DFT results

1. Ba2 Cd1 Te3 (Pnma, no. 62): r²SCAN+rVV10 bulk modulus K 33 GPa